DFT results

At the revPBE level, a two-dimensional crystal of SnSSe shows an E_vac − E_VBM of 6.00 eV.

At the r2SCAN level, a sheet of SnPt2Te6 shows an E_vac − E_VBM of 4.92 eV.

According to LDA, a two-dimensional crystal of As6SSe4Te4 (on the lattice of Sb6SSe4Te4) (remark: doubtful: a control may not isolate what it is meant to, or may not be quite as described) has an E_vac − E_VBM of 5.65 eV.

According to HSE06, a two-dimensional crystal of antimony tritelluride has an E_vac − E_VBM of 5.33 eV.

According to PBE, a two-dimensional crystal of WRe2S6 has an E_vac − E_VBM of 4.67 eV.

According to PBE, a sheet of BiSbSe3 (remark: doubtful) has an E_vac − E_VBM of 5.65 eV.

According to optB88-vdW, a two-dimensional crystal of HfZrS4 (+3% uniaxial strain in its plane, at right angles to a shortest lattice vector) has an E_vac − E_VBM of 6.71 eV.

According to LDA, a two-dimensional crystal of Bi2SSeTe (remark: doubtful) has an E_vac − E_VBM of 6.37 eV.

According to r2SCAN, a sheet of Sb2STe2 has an E_vac − E_VBM of 5.44 eV.

At the PBE0@PBE level, a sheet of Sb3GaSe4Te2 (remark: doubtful) shows an E_vac − E_VBM of 5.78 eV.

At the PBEsol level, a two-dimensional crystal of CaH2O2 (+3% biaxial strain in its plane) shows an E_vac − E_VBM of 4.69 eV.

According to optB88-vdW, a two-dimensional crystal of zirconium(IV) selenide has an E_vac − E_VBM of 5.85 eV.

At the LDA level, a two-dimensional crystal of BiInSe3 (+3.6% uniaxial strain in its plane, at right angles to a shortest lattice vector, other dimensions held) shows an E_vac − E_VBM of 6.08 eV.

According to PBEsol, a two-dimensional crystal of Sn3Se5S (+2% biaxial strain in its plane) (remark: doubtful) has an E_vac − E_VBM of 6.22 eV.

According to r2SCAN, a two-dimensional crystal of titanous chloride (on the lattice of AlCl3) has an E_vac − E_VBM of 5.60 eV.

According to LDA, a sheet of Ge2SSe has an E_vac − E_VBM of 4.51 eV.